[r2SCAN+SOC] Sc3Pt2Sn3 (space group P-62m, hexagonal), (10-10)-oriented surface, 6.4 Å thick film (remark: doubtful: it includes the strain energy of another functional's geometry): γ_surf = 1.5 J m⁻²
[HSE] IrNi5Zn4 (space group P4/mmm, tetragonal), (110)-oriented surface, 5.6 Å thick film: work function φ = 4.6 eV
[HSE] Ti3Pt2PdZn2Al (space group Amm2, orthorhombic): calculated E_gap = 0.0 eV
[r²SCAN] SrSeO3 (strontium selenite) (space group Pnma, orthorhombic), (100)-oriented surface, 6.2 Å thick film: VBM depth below vacuum = 5.8 eV
[GGA-PBEsol] HfCu8In3 (space group P3m1, trigonal): mean density of states in a window of roughly ±0.4 eV centred on EF = 0.329 states/eV per atom
[SCAN+rVV10] GaAl4As4Sb (space group I-4m2, tetragonal), (100)-oriented surface, 4.1 Å thick film: VBM depth below vacuum = 5.2 eV
[GGA-PBEsol] RuCoNiAl (space group I-4m2, tetragonal), neutral antisite Ni on the Ru sublattice, simulation box of 32 atoms: mean density of states in a window of roughly ±0.4 eV centred on EF = 1.176 states/eV per atom, spin polarisation in the vicinity of the Fermi level = -24.41 %, total spin moment ms of the cell = 18.49 μB, highest spin moment of any atom = 1.409 μB
[HSE] Rh4NiIn5 (space group P4/mmm), (110) surface, 6.6 Å film: work function φ = 4.5 eV
[SCAN+rVV10] Ca2Pt3Cu (space group R-3m, rhombohedral): mean density of states in a window of roughly ±0.4 eV centred on EF = 0.493 states/eV per atom
[r2SCAN+rVV10] NaNiO2 (sodium nickelate) (space group Pmmn, orthorhombic), (100)-oriented surface, 7.0 Å thick film: work function φ = 4.2 eV
[HSE] Sb2SeTe2 (space group C2/m), sheet, 2 layers: E_vac − E_CBM = 4.6 eV
[GGA-PBEsol] GaAl2BP4 (space group Amm2, orthorhombic), Si at the Al position, on 1 of 8 sublattice sites: calculated width of the largest electronic gap close to EF = 0.715 eV, calculated gap between the highest occupied and lowest unoccupied levels = 0.000 eV